columbite titania, (110) slab, 10.5 Å thick | vdW-DF-C09 (remark: doubtful: it includes the strain energy of another functional's geometry) | specific surface energy 1.42 J/m2; vs measured: TiO2 (rutile, P42/mnm): mean surface energy = 2.2 J/m² (calorimetry)
Cd2O5Zn3 in Imm2, #44, Ga dopant on a Cd site, 1 in every 6 substituted | DFT (LDA) (remark: doubtful: it includes the strain energy of another functional's geometry) | substitution energy -1.90 eV